Computed values

We ran r2SCAN+rVV10 on the reaction B-O + HF → B-F + H-O of one molecule with one B-O bond in BPSG with an atomic ratio B:P:Si = 3:2:14 (modeled as Si$_{28}$B$_6$P$_4$O$_{75}$) (one site chosen for a low-lying TS, bond length 1.36 Å, attacked B neighbors: 3 O, leaving O neighbors: 1 B + 1 Si, B–O–Si angle: 139°) (remark: the glass is a bond-switching model) and found that its ZPE correction to the energy of the reactant complex (relative to the isolated molecule and pristine glass) is 0.08 eV. When gaseous Mo(NtBu)F2 (name: (tert-butylimido)difluoromolybdenum) is calculated with ωB97X-D3(BJ), the interatomic distance d(Mo-N) is 1.694 Å, the center–ligand internuclear distance R(Mo–F) is 1.897 Å, the fluorine–molybdenum–fluorine angle is 122 ° and the angle F-Mo-N is 119 °. When the reaction Si-C + HBr → Si-Br + H-C of one molecule with one Si-C bond in SiBCN (amorphous, 8 at% H, model formula Si$_{28}$B$_{24}$N$_{54}$C$_8$H$_{10}$) (arithmetic mean across 2 typical bonds) is calculated with r2SCAN+rVV10 (remark: this method missed its lab check on reaction energies; the glass is a bond-switching model; this glass's gap and easiest reactions may be those of defects; many such bonds gave no path), the net reaction energy E$_{rxn}$ (reference: molecule in vacuum and empty glass matrix, negative values favorable) is -0.84 eV. When the W(100) slab with a single P-for-W substitution at 3.1 Å depth is calculated with RPBE on rescaled rev-vdW-DF2 geometries (remark: the same calculation in rev-vdW-DF2 missed its lab check on pure metals), the ΔE$_{sub}$ (P from PH$_3$(g) − 3/2 H$_2$(g), W to W(s)) is 1.37 eV and the segregation energy E$_{seg}$ with respect to the same type of site at a depth of 4.6 Å (negative if this site is favoured) is -0.60 eV. We ran CCSD(T)//ωB97X-D3(BJ) on dissociative electron attachment to gas-phase BCl$_2$(O$_2$CH) yielding Cl⁻ and BCl(O$_2$CH) (remark: not checked against measurements) and found that its E$_{th}$ (thermochemical, 0 K) is 0.85 eV. When one H2 molecule in OH-containing amorphous SiO$_2$ (OH/Si molar ratio 1/6, cell composition Si$_{36}$O$_{75}$H$_6$) (diffusion bottleneck of a single cell, in an Si11O11 ring, centered 2.32 Å from the closest atom of the guest-free glass, closest contact d(H–O) = 2.25 Å) is calculated with r2SCAN on r2SCAN+rVV10 geometries (remark: not checked against measurements; the glass is a bond-switching model), the permeation energy barrier ΔE$_{perm}$ (top of the easiest pathway through the glass, with the free gas as zero) is 0.32 eV and the diffusion activation energy E$_D$ (maximum along the most favourable pathway through the glass, measured from the most stable site) is 0.36 eV. When Hf$_{0.5}$Zr$_{0.5}$O$_2$ in the polar orthorhombic phase (space group Pca2_1, No. 29) with uncompensated V_O on 1.56% of O sites (coherent with the (001) plane of the polar phase at -2% biaxial strain, in its own most stable orientation, one SQS supercell (Hf$_{16}$Zr$_{16}$O$_{63}$)) is calculated with HSE06 on r2SCAN+rVV10 geometries (remark: not checked against measurements), the total energy difference with respect to the Pca2_1 ferroelectric film is -25.6 meV per formula unit. When Zn on Zr's site in Pb2ZrTiO6 (R3m) is calculated with DD-RSH-CAM (remark: a further charge may be stable), the highest stable defect charge state is 0.00 e and the lowest stable charge state is -2 e. When the band of the C-C stretch of CH2 bonded to C and Si (mixed with the rock of CH3 bonded to C; C-C stretch of CH3 bonded to C; the lower in wavenumber of 2 such; one mode per cell) at the reacting site after the step O-H* + Si(nPr)(OMe)3 → O-Si(nPr)(OMe)2* + MeOH on (101) surface of α-cristobalite SiO$_2$ with 4.9 Q³ silanols/nm² (1.6 nm² per periodic cell) is calculated with rev-vdW-DF2 (remark: not checked against measurements; the product may have lower forms), the infrared intensity I$_⊥$ (per cell, field perpendicular to the surface plane) is 0.1 km/mol. When a Zn atom (bonded to 4 O at 1.89 to 2.10 Å) in InGaZnO$_4$ in a low-density amorphous state at 5.53 g/cm³ (undefected host, quenched structure no. 8) is calculated with r2SCAN with semicore states (remark: such values missed their lab check; a learned potential made the glass), the nuclear quadrupole coupling constant C_Q of ⁶⁷Zn is 20.4 MHz. We ran HSE06 hybrid DFT on Cu on Hf's site in HfZrO4 (P-1) (an ordered alloy, with the pure elements as reservoirs) (remark: a hybrid suits this metal reservoir poorly; not checked against measurements) and found that its defect formation energy of the -3 charge state for E$_F$ at the valence band edge is 19.20 eV. We ran PBEsol on HSE06 geometries on C in an interstitial position (C$_\text{i}$) in c-Si (charge -1, spin 1/2, about Cs symmetry, nucleus: Si with 1 C at 1.80 Å and 3 Si at 2.33 to 2.44 Å, 3.02 Å from the atom with the most spin) (remark: the isotropic part lacks core polarization) and found that its isotropic part of the ²⁹Si hyperfine tensor is -63.5 MHz and its axial component b of the ²⁹Si hyperfine tensor (A∥ = a + 2b) is -0.90 MHz.